Calculated properties

crystal, space group, case, functional, remark, result
LaIr, "R-3m, No. 166", -, SCAN, "doubtful: the average over energy may be far from the value at the Fermi level itself, and can even change the other way", electronic DOS in a window of about ±0.2 eV centered on the Fermi energy 0.729 states/eV per atom
Hf2TaC2N, I4mm, -, GGA-PBEsol, -, electronic DOS in a window of about ±0.2 eV centered on the Fermi energy 0.263 states/eV per atom; polycrystalline shear modulus in the Voigt-Reuss-Hill approximation 203.7 GPa; E_Hill 494.8 GPa; elastic stiffness constant C11 556.7 GPa; elastic stiffness constant C12 216.6 GPa; elastic stiffness constant C13 110.8 GPa
Ca3GaO, "Pm-3m, No. 221", +1.6% biaxial strain in the (001) plane, TM, -, electronic DOS in a window of about ±0.2 eV centered on the Fermi energy 0.670 states/eV per atom
Sn2ZrS3Te3, "P3m1, No. 156", -, r²SCAN, -, electronic DOS in a window of about ±0.2 eV centered on the Fermi energy 0.204 states/eV per atom
HfTaNi4Si4, "Cmmm, No. 65", -, r²SCAN, -, electronic DOS in a window of about ±0.2 eV centered on the Fermi energy 0.519 states/eV per atom
Ni2In, "Fd-3m, No. 227", on the lattice of Cu2In, HISS, -, electronic DOS in a window of about ±0.2 eV centered on the Fermi energy 0.643 states/eV per atom; spin polarization ratio near the Fermi energy -39.82 %; maximum local spin moment 0.703 Bohr magnetons
CaYPt2, "Fm-3m, No. 225", -, rMS-RPBEl, -, electronic DOS in a window of about ±0.2 eV centered on the Fermi energy 0.425 states/eV per atom; mean Fermi velocity ⟨v_F⟩ 8.362 10⁵ m/s
ZrCuSn, "P63/mmc, No. 194", -, HSE, -, electronic DOS in a window of about ±0.2 eV centered on the Fermi energy 0.340 states/eV per atom
HfZr2VN4, "P2/m, No. 10", -, r²SCAN, -, electronic DOS in a window of about ±0.2 eV centered on the Fermi energy 0.215 states/eV per atom; spin polarization ratio near the Fermi energy -28.64 %; maximum local spin moment 1.874 Bohr magnetons
ordered TiSi0.75Ge0.25, "C2/m, No. 12", -, r²SCAN, -, electronic DOS in a window of about ±0.2 eV centered on the Fermi energy 0.517 states/eV per atom
W2NbS3Se3, Cm, -, rVV10, -, electronic DOS in a window of about ±0.2 eV centered on the Fermi energy 0.354 states/eV per atom
VRh2Ir, Ama2, -, HSE, -, electronic DOS in a window of about ±0.2 eV centered on the Fermi energy 0.395 states/eV per atom
copper(II) oxide (CuO), "P42/mmc, No. 131", +4.5% biaxial strain in the (100) plane, r²SCAN, -, electronic DOS in a window of about ±0.2 eV centered on the Fermi energy 0.570 states/eV per atom; mean Fermi velocity ⟨v_F⟩ 2.851 10⁵ m/s; E_strained − E_unstrained 41.71 meV per atom; mean in-plane stress σ_∥ (positive = tensile) 13.15 GPa
CaBi, "P63/mmc, No. 194", "+1.6% biaxial strain in the (0001) plane, other dimensions held", GGA-PBEsol, -, electronic DOS in a window of about ±0.2 eV centered on the Fermi energy 0.346 states/eV per atom; mean Fermi velocity ⟨v_F⟩ 7.525 10⁵ m/s; mean in-plane stress σ_∥ (positive = tensile) 1.288 GPa
Ba2Zn4Bi3P, C222, "+3% biaxial strain in the (001) plane, other dimensions held", optB88-vdW, doubtful, electronic DOS in a window of about ±0.2 eV centered on the Fermi energy 0.266 states/eV per atom
ZrNbGe2Sb2, P4mm, -, BEEF-vdW, -, electronic DOS in a window of about ±0.2 eV centered on the Fermi energy 0.302 states/eV per atom
ordered MoGe0.4Si0.6, "P4/mmm, No. 123", -, rev-vdW-DF2, -, electronic DOS in a window of about ±0.2 eV centered on the Fermi energy 0.999 states/eV per atom
MgRuZn, "Imma, No. 74", -, HSE, -, electronic DOS in a window of about ±0.2 eV centered on the Fermi energy 0.346 states/eV per atom
Ta2NbAsP2, "Amm2, No. 38", -2% uniaxial strain along [001], r²SCAN, -, electronic DOS in a window of about ±0.2 eV centered on the Fermi energy 0.152 states/eV per atom; E_strained − E_unstrained 4.690 meV per atom; uniaxial stress (tension positive) -4.480 GPa
NbPd4, I4/m, -1% biaxial strain in the (001) plane, LAK, -, electronic DOS in a window of about ±0.2 eV centered on the Fermi energy 0.683 states/eV per atom
TiTa3Si2, "Fmm2, No. 42", -, r²SCAN, -, electronic DOS in a window of about ±0.2 eV centered on the Fermi energy 0.570 states/eV per atom
Co3PtN, "Pm-3m, No. 221", -, vdW-DF-cx, -, electronic DOS in a window of about ±0.2 eV centered on the Fermi energy 1.096 states/eV per atom; spin polarization ratio near the Fermi energy -64.72 %; maximum local spin moment 1.499 Bohr magnetons
α-Ti, P63/mmc, +1.5% shear strain between [11-20] and [1-100], SCAN, -, electronic DOS in a window of about ±0.2 eV centered on the Fermi energy 0.962 states/eV per atom; mean Fermi velocity ⟨v_F⟩ 3.070 10⁵ m/s; E_strained − E_unstrained 0.678 meV per atom; tangential stress 0.835 GPa
Mg6RhIn2, "P-62m, No. 189", -, GGA-PBEsol, -, electronic DOS in a window of about ±0.2 eV centered on the Fermi energy 0.338 states/eV per atom; polycrystalline shear modulus in the Voigt-Reuss-Hill approximation 30.40 GPa; E_Hill 76.25 GPa; elastic stiffness constant C11 101.5 GPa; elastic stiffness constant C12 31.35 GPa; elastic stiffness constant C13 29.99 GPa
CaPtCuGe2, "I-4m2, No. 119", -, DFT-LDA, -, electronic DOS in a window of about ±0.2 eV centered on the Fermi energy 0.461 states/eV per atom
La2Zn3Ge, "Pmm2, No. 25", -, GGA-PBEsol, -, electronic DOS in a window of about ±0.2 eV centered on the Fermi energy 0.930 states/eV per atom; polycrystalline shear modulus in the Voigt-Reuss-Hill approximation 35.33 GPa; E_Hill 90.36 GPa; orientationally averaged unscreened plasma frequency 2.967 eV; ρ_0λ averaged over transport directions 16.96 10⁻¹⁶ Ω m²; Poisson's ratio (Hill) 0.279
NbRuPtCu, "Pmmm, No. 47", -, GGA-PBEsol, -, electronic DOS in a window of about ±0.2 eV centered on the Fermi energy 0.252 states/eV per atom; mean Fermi velocity ⟨v_F⟩ 4.868 10⁵ m/s; polycrystalline shear modulus in the Voigt-Reuss-Hill approximation 113.0 GPa; E_Hill 295.3 GPa; Poisson's ratio (Hill) 0.307; longitudinal sound speed in the polycrystalline material 5.530 km/s
VSiC2, Pmn21, -, HSE, "doubtful: a missing or small moment may come from starting with too little spin, or none", electronic DOS in a window of about ±0.2 eV centered on the Fermi energy 0.296 states/eV per atom
HfZr2O, Cmmm, -, HSE, -, electronic DOS in a window of about ±0.2 eV centered on the Fermi energy 0.359 states/eV per atom; mean Fermi velocity ⟨v_F⟩ 5.074 10⁵ m/s
Ni2AuAg, "Fm-3m, No. 225", on the lattice of Ni2AuSn, AM05, -, electronic DOS in a window of about ±0.2 eV centered on the Fermi energy 1.520 states/eV per atom; mean Fermi velocity ⟨v_F⟩ 1.745 10⁵ m/s; spin polarization ratio near the Fermi energy -51.74 %; maximum local spin moment 0.232 Bohr magnetons
TaIr3, "P63/mmc, No. 194", -, vdW-DF3-opt1, -, electronic DOS in a window of about ±0.2 eV centered on the Fermi energy 0.378 states/eV per atom
ZrV2CuN, "P4/mmm, No. 123", on the lattice of ZrTi2CuN, mBEEF, -, electronic DOS in a window of about ±0.2 eV centered on the Fermi energy 0.685 states/eV per atom